compound, space group, system, method, remark, result
monoclinic hafnium(IV) oxide, "P2₁/c, #14", "substitutional S on the O site complexed with substitutional Mg on the Hf site, charge 0, on the O site with 3 Hf at 2.04 to 2.14 Å, atom: Mg with 6 O at 1.96 to 2.39 Å and 1 S at 2.66 Å, part of the defect", HSE06 ΔSCF on r2SCAN geometries, "such values missed their lab check, which had only other elements; the frozen core may make Mg's shifts 10 to 20% too large", ΔEB(Mg 2p) relative to Mg_Hf (q = -2) 0.81 eV
h-boron nitride, -, "N vacancy complexed with substitutional Mg on the B site, at the measured lattice, charge 0, atom: Mg with 3 N at 1.90 to 2.29 Å and 2 B at 2.44 Å, part of the defect", r2SCAN ΔSCF, "such values missed their lab check, which had only other elements; the frozen core may make Mg's shifts 10 to 20% too large", "ΔEB(Mg 2p) relative to Mg_B (q = -1) 1.91 eV; initial-state term of ΔEB(Mg 2p) (reference: Mg on the B site, defect charge -1) 1.96 eV; final-state relaxation contribution to the Mg 2p BE shift (reference: Mg on the B sublattice at charge -1) -0.05 eV"
periclase (magnesium monoxide), -, "substitutional Au on the Mg site, charge -1, atom: Mg with 6 O at 1.93 to 2.12 Å, 4.3 Å from the defect", PBEsol ΔSCF on r2SCAN geometries, "such values missed their lab check, which had only other elements; the frozen core may make Mg's shifts 10 to 20% too large", ΔBE(Mg 2p) vs. defect-free bulk -0.71 eV
zinc-blende GaAs, F-43m, "Ga on As's site next to Mg on Ga's site, charge -1, atom: Mg with 3 As at 2.52 to 2.53 Å and 1 Ga at 2.93 Å, part of the defect", PBEsol ΔSCF on r2SCAN geometries, "such values missed their lab check, which had only other elements; one k-point can split like atoms by about 0.3 eV; the frozen core may make Mg's shifts 10 to 20% too large; less sure, as charge may have moved towards the hole", ΔEB(Mg 2p) relative to Mg_Ga (q = -1) 0.61 eV
zinc-blende GaP, F-43m, "Mg on Ga's site next to O on P's site, charge 0, atom: Mg with 1 O at 2.10 Å and 3 P at 2.52 Å, part of the defect", r2SCAN ΔSCF, "such values missed their lab check, which had only other elements; one k-point can split like atoms by about 0.3 eV; the frozen core may make Mg's shifts 10 to 20% too large", "ΔEB(Mg 2p) relative to Mg_Ga (q = -1) 1.32 eV; initial-state term of ΔEB(Mg 2p) (reference: Mg on the Ga site, defect charge -1) 1.11 eV; final-state relaxation contribution to the Mg 2p BE shift (reference: Mg on the Ga sublattice at charge -1) 0.21 eV"
ordered Hf₀.₅Zr₀.₅O₂, "Pc, #7", "substitutional Si on the Hf site complexed with substitutional Mg on the Hf site, polar orthorhombic phase, Hf and Zr in alternate (001) planes, charge -2, atom: Mg with 7 O at 2.03 to 2.46 Å, part of the defect", HSE06 ΔSCF on r2SCAN geometries, "such values missed their lab check, which had only other elements; the frozen core may make Mg's shifts 10 to 20% too large", ΔEB(Mg 2p) relative to Mg_Hf (q = -2) 0.20 eV